Calculated properties

Task: estimate the LAK on r²SCAN geometries result for an O atom (bonded to 1 In, 1 Ga and 2 Zn; 2.85 Å from the defect) at an O vacancy holding one H (charge -1; as H on metal; the missing O was bonded to 1 In, 1 Ga and 1 Zn; nearest metals In at 1.8 Å, Zn at 1.9 Å, Ga at 2.1 Å, In at 2.7 Å and In at 3.5 Å) in amorphous InGaZnO4 (remark: such values missed their lab check; a learned potential made the glass; it may ionize in a larger cell; metals trap two of the electrons, and in HSE06 such forms are almost never as stable as charge +1).
Answer: NQCC C_Q for ¹⁷O -1.13 MHz